First-principles data

When Ca₂ZrTiO₆ (space group No. 12) is calculated with SevenNet-l3i5 (machine-learned potential), the B0 is 161 GPa.